According to HSE06 ΔSCF on r2SCAN+rVV10 geometries, a C atom (in C7H19HfN2O; bonded to 3 H and N; 3.9 Å above the adsorbate-free surface's top heavy atom) of the adsorbed product of the step O-Hf(NEtMe)3* + MeOH → O-Hf(NEtMe)2(OMe)* + HNEtMe (earlier: Hf(NEtMe)4 binds at O-H and loses NEtMe as HNEtMe) on α-cristobalite SiO<sub>2</sub>(101) surface with 4.9 single silanol groups per nm² (at a coverage of 0.61/nm²) (remark: its lab check passed, but had no case like this; the product may have lower forms) has a C 1s core ionization energy (relative to the vacuum level of the surface with no adsorbate, calibrated using one experimental peak) of 290.60 eV.
According to ωB97M-V//ωB97X-D3(BJ), gaseous MoCl5(NHMe2)⁺ (cation of: pentachloro(dimethylamine)molybdenum) (remark: a ground state's spin is unsure) has a lowest-energy spin multiplicity of 1.